Compound & Symmetry & Case & Theory & Direction-averaged hole mass m$_{h}$ (harmonic mean) [m_e] \\
\hline
LiSr$_{2}$AuO$_{4}$ & P4/mmm & (001) biaxial strain, ε = +2% & WC & 1.325 \\